crystal & symmetry & theory & result \\
\hline
Ti4Ni2O & Fd-3m & B3LYP & m_spin(Ti) 0.56 μ_B; m_spin(Ni) 0.51 μ_B \\
B2 TiFe & - & r2SCAN0 & m_spin(Ti) 1.55 μ_B; m_spin(Fe) 3.01 μ_B \\
B19 TiPd & Pmma & B3LYP & m_spin(Ti) 0.86 μ_B \\
Ti2Ga intermetallic & P63/mmc, #194 & r²SCAN & m_spin(Ti) 1.08 μ_B \\
TiOCl & Pmmn & vdW-DF3-opt2 & m_spin(Ti) 0.00 μ_B \\
titanium germanide (Ti5Ge3) & P63/mcm, #193 & GGA-PBE & m_spin(Ti) 0.00 μ_B \\
Ti4O7 & P-1 & r2SCANh & m_spin(Ti) 0.50 μ_B \\
C14 TiCr2 & P63/mmc, #194 & OFR2 & m_spin(Ti) 0.00 μ_B; m_spin(Cr) 0.00 μ_B \\
titanium bromide (TiBr2) & P-3m1, #164 & MS2 & m_spin(Ti) 1.56 μ_B \\
Na2Ti2As2O & I4/mmm, #139 & r²SCAN & m_spin(Ti) 0.48 μ_B \\
TiOBr & Pmmn, #59 & rVV10 & m_spin(Ti) 0.00 μ_B \\
α-TiPt & - & PBE0 & m_spin(Ti) 0.42 μ_B \\